Computed values

GeSe2 in non-crystalline form, one HCl molecule, most favorable site in one cell, center to nearest glass atom 1.82 Å before insertion, shortest contact after insertion 2.30 Å for H–Se, no thermal motion | r²SCAN+rVV10 (remark: a learned potential made the glass; counted from a lower form of the glass) | q_Bader(molecule): -0.08 e | molecular bond length: 1.316 Å | max. glass-atom displacement: 2.10 Å | strain energy E_strain of the host glass: 0.03 eV
I elimination from adsorbed NbI5 to adsorbed NbI4 on Si-terminated NbSi2(10-12) already carrying 5.2 I/nm², 1.53 nm² surface supercell | rev-vdW-DF2 (remark: this method missed its lab check on clean surfaces' barriers; only an estimate, as no saddle converged; it binds differently on the clean surface) | coverage-induced shift of the transition-state energy from its clean-surface value, both relative to the gas phase: 2.48 eV
Zn solute at the Σ5(210)[001] STGB in bcc W, W-site substitution at the site of greatest compression, GB area per solute 0.90 nm² | r²SCAN (remark: this method missed its lab check) | energy of the segregated solute minus that of the solute on a substitutional site in bulk W: -0.68 eV
Al(dmap)(CH3)2 adsorbed on Al/Cu-terminated θ-CuAl2(101), dmap: 1-dimethylamino-2-propoxide | rev-vdW-DF2 (remark: this method missed its lab check) | chemisorption or physisorption energy (negative if bound): -1.46 eV | E_form (ref. Al(s), CH4(g), H2O(g), NH3(g), H2(g)): 2.75 eV
substitutional Re on the W site in amorphous W39Si23N38, averaged over sites | PBEsol on r²SCAN geometries (remark: not checked against measurements; a learned potential made the glass; sites were chosen for an easy hop of the host's atom) | solute–vacancy binding energy for an adjacent W vacancy (positive = attraction): 0.12 eV | barrier to jump into a neighbouring W vacancy: 1.28 eV | Ea(vacancy hop) − Ea(W self-hop), from barrier difference minus vacancy binding: -0.27 eV
T-phase (P4mm) PbTiO3 (001) layer between two grounded Ag (001) contacts, 16 cation-plane slab terminated by TiO2 at the bottom and PbO at the top, Ag electrodes (fcc) strained in-plane to the film, abrupt interfaces, single domain, P up (away from the bottom interface), planes counted starting at the interface P points away from | r²SCAN+rVV10 (remark: not checked against measurements; the electrode is strained by up to 5.0%) | cation–anion polar displacement along the film normal in cation plane 1: 0.33 Å | cation–anion polar displacement along the film normal in cation plane 2: 0.32 Å | cation–anion polar displacement along the film normal in cation plane 3: 0.29 Å | cation–anion polar displacement along the film normal in cation plane 4: 0.36 Å | cation–anion polar displacement along the film normal in cation plane 5: 0.28 Å | cation–anion polar displacement along the film normal in cation plane 6: 0.36 Å
gallium zinc oxide (amorphous, 1 Ga per 1 Zn), Zn atom (bonded to 4 O; 3.04 Å from the defect) at an O vacancy holding one H (charge -1; as H on metal; the missing O was bonded to 2 Ga and 1 Zn; nearest metals Ga at 1.7 Å, Ga at 2.0 Å, Zn at 2.2 Å, Ga at 3.6 Å and Ga at 3.6 Å) | HSE06 on r²SCAN geometries (remark: such values missed their lab check; a learned potential made the glass; metals trap two of the electrons) | electric quadrupole interaction constant C_Q(⁶⁷Zn): 30.3 MHz
low quartz SiO2(10-10) with 7.6 vicinal silanols per square nanometre, etch step (*O)SiF3 + HF(g) → *OH + SiF4(g) (HF breaking the last Si-O back bond, with a neighbouring group of the surface as the proton's relay; once the site has reacted with 2 HF), 1.31 nm² supercell | HSE06-D3(BJ)//r²SCAN+rVV10 (remark: other bonds change too) | calculated HOMO–LUMO gap of the thin slab after the step (including surface states, any gaseous product removed): 7.38 eV | highest occupied eigenvalue of the reacted slab, referenced to the vacuum level, with no gas-phase products present: -9.02 eV | lowest unoccupied eigenvalue of the reacted slab, referenced to the vacuum level, with no gas-phase products present: -1.64 eV
ordered Mg0.25Zn0.75Se (P-43m), substitutional nitrogen on the selenium site, atomically ordered alloy | DD-RSH-CAM (remark: a lower state may be missing; a charge may not be stable; this method missed its lab check) | transition level ε(+1/0) measured from the VBM: 0.32 eV | transition level ε(+1/0) measured down from the CBM: 3.05 eV
a shorted capacitor of tetragonal (P4mm) PbTiO3 (001) between NbO2-ended SrNbO3(001) electrodes, 17 cation planes thick, ending in PbO, cubic perovskite SrNbO3 strained to fit the film, started as one domain, polarity named as it started | r²SCAN+rVV10 (remark: not checked against measurements; the film split into two opposed domains, so its polarization and field are only means; the relaxation didn't fully converge; carriers spilled into the film in r2SCAN+rVV10, so barriers and fields reflect a pinned band edge, not the interface) | normal component of the zero-field polarisation for the structure at the film's mid-thickness: 23.7 μC/cm2
a-Al2O3/a-InGaZnO4 stack, added N atom (bonded to 1 N at 1.56 Å, 2 Al at 1.90 to 2.02 Å and 1 Zn at 2.15 Å; 1.1 Å into the amorphous Al2O3 from the interface) at an O vacancy with 2 N in place of 2 O beside it (charge +2; 0.6 Å into the amorphous Al2O3 from the interface) in a stack | r²SCAN ΔSCF on HSE06 geometries (remark: atoms' shifts narrowly missed their lab check; one small model of the interface; includes a wider rearrangement of the stack; an unsure alignment; atoms move off their sites) | core-level N 1s binding energy (on a scale that puts the mean O 1s line of the amorphous Al2O3 at 531 eV, calibrated to one measured line of each element): 397.88 eV
amorphous InGaZnO_x (In/Ga/Zn molar ratio 1/3/6), H atom (of a hydroxyl; nearest O at 0.969 and 2.52 Å; its O has Zn at 1.96 Å (which has 4 O), Zn at 2.01 Å (4 O)) at interstitial H (charge -1; as a hydroxyl; nearest metals Ga at 2.3 Å, Zn at 2.3 Å, Zn at 2.6 Å, Zn at 2.7 Å and Zn at 2.8 Å) | HSE06 on r²SCAN geometries (remark: such values missed their lab check, which had only other elements; a learned potential made the glass; metals trap two of the electrons, and in HSE06 such forms are almost never as stable as charge +1) | ²H quadrupolar coupling constant (C_Q): 0.286 MHz | electric-field-gradient (EFG) asymmetry η: 0.01
tetragonal SrTiO3 (I4/mcm), vanadium (V, which isn't a vacancy) on Ti's site, net spin 1 μB at charge 0 and 2 μB at charge -1 | r²SCAN (remark: depends on the cell's size; may include a distortion of the host itself; such values missed their lab check) | relaxation energy in charge state 0, from the equilibrium geometry of charge state -1: 0.72 eV | electron–phonon coupling strength (Huang–Rhys factor) in charge state 0, from the geometry of charge state -1: 24 | ħΩ (charge 0, 0/-1 configuration coordinate): 20 meV | relaxation energy in charge state -1, from the equilibrium geometry of charge state 0: 0.66 eV | electron–phonon coupling strength (Huang–Rhys factor) in charge state -1, from the geometry of charge state 0: 24 | ħΩ (charge -1, 0/-1 configuration coordinate): 17 meV
TiN (Fm-3m), Be on Ti's site, rich limits set by the pure elements or spontaneous vacancies, ignoring other compounds | RPBE on r²SCAN geometries (remark: not checked against measurements) | solution energy of Be under Ti-rich conditions, relative to bulk Be: 1.40 eV | solution energy of Be under N-rich conditions, relative to bulk Be: -0.37 eV
bare Cu(100) surface, reaction N2H4 → NHNH2* + H* (dissociative adsorption), surface cell area 1.01 nm² | transition-state theory on RPBE//r²SCAN+rVV10 (remark: r2SCAN+rVV10 missed its lab check on barriers) | log10 of the reaction rate per free site in s⁻¹ from the gas at 1 Torr and 200 °C: -7.8 | log10 of the reaction rate per free site in s⁻¹ from the gas at 1 Torr and 300 °C: -6.2 | log10 of the reaction rate per free site in s⁻¹ from the gas at 1 Torr and 400 °C: -5.1 | log₁₀ of the first-order rate constant for reaction from the adsorbed state, in s⁻¹, at 100 °C: -0.3 | log₁₀ of the first-order rate constant for reaction from the adsorbed state, in s⁻¹, at 200 °C: 2.5
SrO (strontium monoxide) (Fm-3m), decohesion between adjacent (111) planes, interlayer spacing 1.49 Å at the cut, Sr termination on one face and O on the other | r²SCAN (remark: on a k-mesh that may miss the band edges) | calculated bandgap at a rigid opening displacement of 1.05 Å: 0.53 eV | calculated bandgap at a rigid opening displacement of 1.4 Å: 0.00 eV | calculated bandgap at a rigid opening displacement of 1.9 Å: 0.00 eV | calculated bandgap at a rigid opening displacement of 2.6 Å: 0.00 eV | calculated bandgap at a rigid opening displacement of 3.6 Å: 0.00 eV